{"compound": "bare Ni(111)", "system": "ordered monolayer of the phosphonic acid C12H11O3P (R-PO(OH)2 → RPO3H* + ½ H2, R = biphenyl-4-yl), 3.21 molecules per nm², 1 per cell", "method": "BEEF-vdW on rev-vdW-DF2 geometries", "remark": "not checked against measurements; uncertain by about 0.2 μB", "change in the ferromagnetic slab's spin moment on coating [μB per molecule]": 0.3}